DFT results

Formula  Space group  Case  Theory  Cell volume per atom [Å³ per atom]
trigonal NaRhS2  P-3m1  +2% uniaxial strain along [11-20]  r²SCAN  17.9
trigonal Ba3As6N8O6  P-3  -  GGA-PBEsol  14.7